When the gas-phase ion-pair formation e⁻ + B(vinyl)3 → B(vinyl)2⁺ + C2H3⁻ + e⁻ is calculated with ωB97M-V//ωB97X-D3(BJ) (remark: not checked against measurements), the thermodynamic threshold (T = 0 K) is 10.07 eV.
When the gas-phase dissociative ionization e⁻ + NHMe → CH2=NH⁺ + H + 2 e⁻ (parent molecule: methylaminyl radical) is calculated with CCSD(T)//ωB97X-D3(BJ) (remark: not checked against measurements), the thermodynamic threshold (T = 0 K) is 11.18 eV.
We ran ωB97M-V//ωB97X-D3(BJ) on the gas-phase dissociative ionization e⁻ + AlMe(tBu) → Al(tBu)⁺ + CH3 + 2 e⁻ (remark: not checked against measurements) and found that its thermodynamic threshold (T = 0 K) is 8.72 eV.
We ran r2SCAN-D4//ωB97X-D3(BJ) on the polar dissociation of an isolated SiFI3 molecule to SiI3⁺ and F⁻ by electron impact (remark: not checked against measurements) and found that its thermodynamic threshold (T = 0 K) is 10.00 eV.
We ran PBE0-D3(BJ)//ωB97X-D3(BJ) on the gas-phase dissociative ionization e⁻ + MoCl(NCMe) → Mo(NCMe) + Cl⁺ + 2 e⁻ (NCMe: acetonitrile) (remark: not checked against measurements; a ground state's spin is unsure) and found that its thermodynamic threshold (T = 0 K) is 17.47 eV.
We ran ωB97M-V//ωB97X-D3(BJ) on the reaction MnF4(g) + e⁻ → MnF3⁺(g) + F(g) + 2e⁻ (remark: not checked against measurements) and found that its thermodynamic threshold (T = 0 K) is 14.18 eV.
When the formation of the Ga(SiH3)2⁺/SiH3⁻ ion pair in electron collisions with free Ga(SiH3)3 molecules is calculated with r2SCAN-D4//ωB97X-D3(BJ) (remark: not checked against measurements), the thermodynamic threshold (T = 0 K) is 7.75 eV.
We ran PBE0-D3(BJ)//ωB97X-D3(BJ) on the gas-phase dissociative electron attachment e⁻ + BMeF → BF + CH3⁻ (remark: not checked against measurements) and found that its thermodynamic threshold (T = 0 K) is 2.47 eV.